GGA-PBEsol predicts that Ge5SiN8 [R-3m] has an average electron effective mass of 0.40 m_0. DFT-LDA gives monoclinic Sn$_3$GeSi$_2$N$_8$ [Pm, no. 6] (pressure: 4 GPa) an average electron effective mass of 0.30 m_0. vdW-DF-C09 predicts that monoclinic NbTa$_3$N$_4$O$_4$ [Cm, no. 8] ((001) plane strained biaxially by +2%) has an average electron effective mass of 1.18 m_0. rVV10 gives GeCr2SiSe6 [R3] an average electron effective mass of 1.25 m_0. GGA-PBE predicts that rhombohedral TiSi$_3$O$_8$ [R3m, no. 160] (remark: doubtful: the result may have an error that comes from the set-up or the analysis) has an average electron effective mass of 4.41 m_0. GGA-PBEsol predicts that orthorhombic LiNbO$_3$ (lithium niobate) [Pna2$_1$, no. 33] ((001) plane strained biaxially by +2.4%) (remark: doubtful) has an average electron effective mass of 0.64 m_0. AM05 predicts that LaYAl2O6 [I-42m] (-1.5% biaxial strain in the (001) plane, other dimensions held) has an average electron effective mass of 0.59 m_0. GGA-PBEsol predicts that monoclinic ZnCd$_3$S$_4$ [Cm, no. 8] has an average electron effective mass of 0.13 m_0. GGA-PBE predicts that monoclinic Cu$_2$ScLaO$_4$ [C2/m, no. 12] (in the LaYCu$_2$O$_4$ lattice) has an average electron effective mass of 0.75 m_0. GGA-PBEsol gives trigonal AlGaN$_2$ [P3m1, no. 156] an average electron effective mass of 0.23 m_0. revTPSS predicts that β-germanium tetrabromide has an average electron effective mass of 0.97 m_0. GGA-PBE gives rhombohedral GaInO$_3$ [R32, no. 155] ((11$\bar{2}$0) plane strained biaxially by -0.5%) an average electron effective mass of 0.17 m_0. GGA-PBE predicts that rhombohedral SnSrF$_4$ [R$\bar{3}$m, no. 166] has an average electron effective mass of 0.62 m_0. r2SCAN meta-GGA gives monoclinic BiCs [P2$_1$/c, no. 14] an average electron effective mass of 0.55 m_0. PBEsol+SOC gives monoclinic MoW$_3$S$_2$Se$_6$ [Pm, no. 6] (uniaxial strain ε = +4.5% along [010]) (remark: doubtful) an average electron effective mass of 0.92 m_0. revPBE predicts that cubic Ta$_2$Ba$_2$O$_7$ [Fd$\bar{3}$m, no. 227] has an average electron effective mass of 0.80 m_0. DFT-LDA gives clinopyroxene magnesium metagermanate [C2/c, no. 15] (uniaxial strain ε = +3.6% along [001]) an average electron effective mass of 0.34 m_0. GFN1-xTB (tight binding) gives trigonal Mo$_2$S$_3$Se [P3m1, no. 156] ((0001) plane strained biaxially by -1.5%) (remark: doubtful: it relaxed to a cell whose proportions differ from the given one's by over 8%) an average electron effective mass of 0.85 m_0. rev-vdW-DF2 predicts that monoclinic SnGeO$_3$ [C2/m, no. 12] (ε$_{biax}$ = +1.5% in the (001) plane, all other strains zero) has an average electron effective mass of 0.45 m_0. GGA-PBEsol predicts that tetragonal LiInO$_2$ (lithium indium oxide) [I4$_1$/amd, no. 141] (pressure: 5 GPa) has an average electron effective mass of 0.31 m_0. DFT-LDA predicts that Cs2ClI [R-3m] has an average electron effective mass of 0.34 m_0. PBE+D3(BJ) gives CsSnClI2 [Pmmm] (-0.5% uniaxial strain along [010]) an average electron effective mass of 0.82 m_0. DFT-LDA predicts that scheelite-type NaO$_4$I [I4$_1$/a, no. 88] ((001) plane strained biaxially by -3%) has an average electron effective mass of 0.49 m_0. WC gives NaAg4Br5 [C2/m] an average electron effective mass of 0.21 m_0.